First-principles data

Calculations on MgS₂ in Pa-3 (temperature: 300, doping: 20) with r2SCAN's bands with HSE06's correction to the gap (without spin-orbit coupling) yield a calculated E_CBM − E_VBM of the bands used (negative for an overlap) of 3.53 eV. Calculations on V₂SrTl₄O₈ in I4₁/a with r2SCAN, of the electrons alone, at long wavelengths yield a refr. index of 2.155 and a birefringence δ of 0.013. With rev-vdW-DF2, we obtain for NbHS₂ in P6₃/mmc a ΔHf of -0.9 eV/atom. Calculations on Li₄BH₄Cl₃ in Cmc2₁ with DFT-r2SCAN yield a static dielectric constant of 5.